Crystal  Space group  Case  Theory  Remark  Isotropic hyperfine interaction with the ²⁹Si nucleus [MHz]  Anisotropic ²⁹Si hyperfine constant b (A∥ = a + 2b) [MHz]
diamond cubic Si  Fd-3m  Au on Si's site, charge 0, spin 1/2, about C1 symmetry, nucleus: Si with 4 Si at 2.35 to 2.36 Å, 5.96 Å from the atom with the most spin  r2SCAN on HSE06 geometries  not the lowest state that a search found; the ground state is unsure; the isotropic part lacks core polarization  -18.8  -3.52